Simulation summary

| crystal | system | functional | remark | result |
|---|---|---|---|---|
| perovskite SrTiO3 with 4 Sr replaced by Ba in a supercell of 8 formula units | one quasi-random cell, (110) film at 0% biaxial strain, space group Cc, pseudocubic axes a ≤ b, single domain at 0 K and fixed strain | r2SCAN+rVV10 with PBEsol's Born charges and ε∞ | this method missed its lab check; for one orientation of the dopants; seems to include a switch that may be irreversible; the cell is polar, so this may be a frozen ferroelectric's response; omits the quantum motion that keeps real SrTiO3 non-polar | permittivity between fields of ±1 MV/cm (normal to the film) 332; polarization induced by 1 MV/cm (normal to the film, in the stiffer sense) 5.74 μC/cm²; energy density stored at 1 MV/cm (normal to the film, in the stiffer sense) 2.66 J/cm³ |
| perovskite BaTiO3 with 1 Nd for Ba and 1 Al for Ti in 8 formula units | one quasi-random cell, stress-free, space group R3m, pseudocubic axes a ≤ b ≤ c, single domain at 0 K and fixed strain | r2SCAN+rVV10 with PBEsol's Born charges and ε∞ | this method missed its lab check; seems to include a switch that may be irreversible; the cell is polar, so this may be a frozen ferroelectric's response | permittivity between fields of ±1 MV/cm (along c) 221; polarization induced by 1 MV/cm (along c, in the stiffer sense) 6.02 μC/cm²; energy density stored at 1 MV/cm (along c, in the stiffer sense) 2.85 J/cm³; polarization induced by 1 MV/cm (along c, in the softer sense) 32.88 μC/cm²; energy density stored at 1 MV/cm (along c, in the softer sense) 8.46 J/cm³ |
| perovskite SrTiO3 with 4 Ca for Sr and 4 Hf for Ti in 8 formula units | one quasi-random cell, stress-free, space group P1, pseudocubic axes a ≤ b ≤ c, single domain at 0 K and fixed strain | DFT-LDA | the same calculation in r2SCAN+rVV10 missed its lab check; the perovskite cell's tilts and polarity may come from its cation order; the cell is polar, so this may be a frozen ferroelectric's response; omits the quantum motion that keeps real SrTiO3 non-polar | permittivity between fields of ±1 MV/cm (along a) 82.6; polarization induced by 1 MV/cm (along a, in the stiffer sense) 5.55 μC/cm²; energy density stored at 1 MV/cm (along a, in the stiffer sense) 2.55 J/cm³; polarization induced by 1 MV/cm (along a, in the softer sense) 8.89 μC/cm²; energy density stored at 1 MV/cm (along a, in the softer sense) 3.96 J/cm³ |